At the DFT-r2SCAN level, cubic Mo₃Al (space group Pm3̄n) (Cr3Si-type structure, in shear on (001) along [010], other stresses relaxed) shows a distance between the Mo-Al neighbours that the load stretches most (at 17.5% shear strain) of 2.974 Å, a distance between the Mo-Al neighbours that the load stretches most (at 21% shear strain) of 3.023 Å, a distance between the Mo-Al neighbours that the load stretches most (at 24.5% shear strain) of 3.073 Å, a distance between the Mo-Al neighbours that the load stretches most (at 28% shear strain) of 3.126 Å, a distance between the Mo-Al neighbours that the load stretches most (at 31.5% shear strain) of 3.188 Å and a distance between the Mo-Al neighbours that the load stretches most (at 35% shear strain) of 3.255 Å.